When Sc₂AgZn in P4/mmm, No. 123 is calculated with GGA-PBEsol, the bulk modulus is 87 GPa.